DFT results

r2SCAN on HSE06 geometries run on rutile tin dioxide, Sn-site Al (Al_Sn), charge +1, spin 1, about C1 symmetry, nucleus: Sn with 6 O at 2.06 to 2.08 Å, 4.67 Å from the atom with the most spin (remark: the isotropic part lacks core polarization) finished: isotropic ¹¹⁹Sn hyperfine coupling a = 21.8 MHz, axial ¹¹⁹Sn hyperfine coupling b (A∥ = a + 2b) = -0.56 MHz